Simulation summary

## Sc5Si2Te (Fmmm, #69), P_Te center, sublattice concentration 1/4
PET-OMAD-S (machine-learned potential) results
substitution energy: -0.2 eV

## PtNiLa2O6 (P21/c, #14)
r2SCAN meta-GGA results
remark: doubtful
conduction-band effective mass: 1.43 m_0

## CdNa6Ge2 (C2/m, #12), V_Cd⁰ center, 36-site supercell
HSE06 hybrid DFT results
average DOS within approximately ±0.4 eV of the Fermi level: 0.285 states/eV per atom

## AgSbSeS2 (Cm, #8)
r2SCAN meta-GGA results
V/N: 26 Å^3/atom

## Sr6S5Se (C2/m, #12), (010) surface plane, 12.7 Å slab
HSE06 hybrid DFT results
calculated Eg: 3.0 eV

## InAgSe2 (R-3m, #166), Au_Ag center, sublattice concentration 1/7
r2SCAN meta-GGA results
average DOS within approximately ±0.4 eV of the Fermi level: 0.313 states/eV per atom

## Hf4Nb3WC6 (P1)
PET-OMAD-S (machine-learned potential) results
isotropic aggregate VS: 3.613 km/s
elastic Debye temperature θD: 506.6 K

## RhCoZnGa (F-43m)
BEEF-vdW results
average DOS within approximately ±0.4 eV of the Fermi level: 0.649 states/eV per atom

## MoW3S5Te3 (Pm, #6), S_i⁰ center, 24-site supercell
rVV10 results
calculated HOMO-LUMO energy gap ΔEHL: 0.060 eV

## SnIn4Ag3 (P3m1, #156), Ga_In center (next to 3 Ag and 9 In), sublattice concentration 1/16
DFT-LDA results
remark: doubtful
average DOS within approximately ±0.4 eV of the Fermi level: 0.373 states/eV per atom

## In4NAs3 (P21, #4), V_In⁰ center (site 4 of 4), 32-atom supercell, elemental reference states
r2SCAN meta-GGA results
remark: doubtful: it includes the strain energy of another functional's geometry
E_f: 1.6 eV

## CoY3Te (P21/m, #11), (010) surface plane, 7.8 Å slab
vdW-DF-cx results
average DOS within approximately ±0.2 eV of the Fermi level: 0.808 states/eV per atom

## Sn7Ge7Si2 (P3m1, #156), Pb_Ge center (site 3 of 7), sublattice concentration 1/21
SevenNet-l3i5+D3(BJ) (machine-learned potential) results
substitution energy: 0.8 eV

## Sn4S7Te (Pm), neutral Sn-on-S antisite (site 4 of 7), 24-atom cell, from the pure elements
rVV10 results
E_f: 0.9 eV

## TaSi2 (P3112), Nb substituting for Si, 1 in 18
r2SCAN meta-GGA results
substitution energy: 1.9 eV

## AlZnLa (C2/m, #12), (110) surface plane, 7.9 Å slab
DFT (PBEsol) results
average DOS within approximately ±0.2 eV of the Fermi level: 0.866 states/eV per atom